monoclinic PbAg2O2 (space group No. 15) (biaxially strained by -2.4% in the (010) plane) was studied in GGA-PBEsol, where its strain-induced change in total energy equals 5.613 meV atom⁻¹ and its mean in-plane stress (negative in compression) equals -2.224 GPa.

Within HSE, rhombohedral Pt4Ru (space group No. 166) is found to have a volume of 14.7 Å³ per atom.

monoclinic AlIn4AsN2Sb2 (space group No. 8) was studied in PET-OMat-S (machine-learned potential), where its volume equals 23.9 Å³ per atom.

orthorhombic Cd3Zn2SSe4 (space group No. 44) (biaxially strained by +0.75% in the (001) plane) was studied in HSE, where its longest Zn bond length in the first coordination shell equals 2.509 angstrom and its lattice strain perpendicular to the (001) planes equals -0.986 %.

Within r²SCAN, Pb5SeTe4 (space group R-3m) is found to have a volume of 33.7 Å³ per atom.

Within r²SCAN, tetragonal NiIr (space group No. 123) is found to have a volume of 12.4 Å³ per atom.

WCo2GeSi2 (space group P4mm) was studied in PBEsol+DMFT, where its calculated electronic band gap equals 0.00 eV.

Within r²SCAN, CuAl2-type NiTa2 (biaxially strained by -1.5% in the (001) plane) is found to have a lowest ω_opt(Γ) (< 0 if imaginary) of 83.79 cm⁻¹.

Within SG4, tetragonal NiAuCaGe2 (space group No. 119) is found to have a volume of 18.0 Å³ per atom.

Within AM05, cubic BaKSb (space group No. 216) (remark: doubtful: it includes the strain energy of another functional's geometry) is found to have an E_form of -0.73 eV/atom.

Within PET-OMat-S+D3(BJ) (machine-learned potential), monoclinic YClI2 (space group No. 12) is found to have an E_form of -2.03 eV/atom.

Within GGA-PBEsol, trigonal Ga3NPSb (space group No. 156) (remark: doubtful) is found to have a phonon-limited basal-plane resistivity at 300 K of 68.32 μΩ-cm and a c-axis resistivity due to electron-phonon scattering at 300 K of 468.0 μΩ-cm.

Within PET-MAD-S 1.6 (machine-learned potential), trigonal Pd3Mg2Sb (space group No. 164) (biaxially strained by +2.4% in the (0001) plane, cell otherwise fixed) is found to have a lowest ω_opt(Γ) (< 0 if imaginary) of 55.71 cm⁻¹.

Within LDA, MoRuIrO6 (space group P3m1) (+1% biaxial strain in the (0001) plane, other dimensions held) is found to have a D(E) averaged from about 0.2 eV below to about 0.2 eV above E_F of 0.303 states/eV per atom, a near-E_F spin polarization of -9.11 % and a largest atomic spin magnetic moment of 1.515 Bohr magnetons.

Within GGA-PBEsol, NiZrGe half-Heusler is found to have a C44 of 85.55 GPa, a Hill-averaged Poisson ratio of 0.261, a longitudinal sound velocity v_l (polycrystalline) of 5.972 km s⁻¹, a polycrystalline shear wave velocity of 3.394 km s⁻¹ and a Debye temperature (elastic) of 441.9 K.

cubic AgBC4N4 (space group No. 215) (uniaxial [111] strain of +2.25%, laterally clamped) was studied in GGA-PBEsol, where its static dielectric constant ε_0 equals 3.0.